DFT results

crystal	case	method	remark	(E_final − E_initial)/A [meV/Å^2]
monolayer BN on a polar monolayer of CuInP2Se6	√7×√7 on 1×1 cells, rotated by 19°, the polar layer strained to fit, as the polar layer's dipole switches from away from BN to toward it	rev-vdW-DF2	not checked against measurements; sensitive to the choice of valence shells	-0.89
monolayer GaSe-type AlSe on a polar monolayer of CuInP2Se6	√3×√3 on 1×1 cells, rotated by 30°, the polar layer strained to fit, as the polar layer's dipole switches from away from GaSe-type AlSe to toward it	HSE06-D3(BJ) on r2SCAN+rVV10 geometries	not checked against measurements; probably too large, from the D3 term	-2.23
monolayer H-WTe₂ on a polar CuInP₂S₆ monolayer	√3×√3 on 1×1 cells, rotated by 30°, the polar layer strained to fit, as the polar layer's dipole switches from away from H-WTe2 to toward it	rev-vdW-DF2	not checked against measurements; sensitive to the choice of valence shells	-1.36
single SnSe₂ sheet on a polar monolayer Ga₂Se₃ substrate of the α-In₂Se₃ structure type	commensurate 1×1 on 1×1 cell with the polar layer strained, on reversal of that layer's dipole to point toward SnSe₂ instead of away	optB86b-vdW	not checked against measurements; rough, as the gap is nearly or fully closed; sensitive to the choice of valence shells	1.06
Bi₂Se₃/α-In₂Se₃ heterostructure (monolayer on polar monolayer)	commensurate 1×1 on 1×1 cell with the polar layer strained, on reversal of that layer's dipole to point toward Bi₂Se₃ instead of away	optB86b-vdW	not checked against measurements; sensitive to the choice of valence shells	1.52
single PtSe₂ sheet on a polar monolayer In₂Te₃ substrate of the α-In₂Se₃ structure type	2×2 over √3×√3 cells with 30° rotation, polar layer strained, change upon polarization switching from away from PtSe₂ to toward PtSe₂	optB86b-vdW	not checked against measurements; sensitive to the choice of valence shells	1.21